magnesium monoxide (MgO) in No. 216; DFT-HSE06; BTE-calculated a-axis lattice thermal conductivity κL at T = 300 K at the HSE06 level 122.92 W m⁻¹ K⁻¹; κph,b (300 K, HSE06 BTE) 122.92 W m⁻¹ K⁻¹; lattice thermal conductivity along the c axis at 300 K (BTE, HSE06) 122.92 W m⁻¹ K⁻¹; cutoff MFP giving half of the total lattice thermal conductivity at 300 K by the BTE with the HSE06 hybrid functional 63.7 nm; Tr(κL)/3 of the isotope-pure crystal at 300 K from the phonon Boltzmann equation with HSE06 138.42 W m⁻¹ K⁻¹; 4ph share of the total scattering rate of heat-carrying phonons at 300 K (HSE06 phonon BTE) 4.0 %; vs expt.: MgO (Fm-3m): thermal conductivity 36 W/(m K) (filler material), thermal conductivity 37.7 W/(m K) (298 K)
Cu₂CdSiSe₃S in No. 8; DFT-HSE06; BTE-calculated a-axis lattice thermal conductivity κL at T = 300 K at the HSE06 level 3.43 W m⁻¹ K⁻¹; κph,b (300 K, HSE06 BTE) 3.38 W m⁻¹ K⁻¹; lattice thermal conductivity along the c axis at 300 K (BTE, HSE06) 3.19 W m⁻¹ K⁻¹; cutoff MFP giving half of the total lattice thermal conductivity at 300 K by the BTE with the HSE06 hybrid functional 143.4 nm; Tr(κL)/3 of the isotope-pure crystal at 300 K from the phonon Boltzmann equation with HSE06 3.29 W m⁻¹ K⁻¹; 4ph share of the total scattering rate of heat-carrying phonons at 300 K (HSE06 phonon BTE) 14.3 %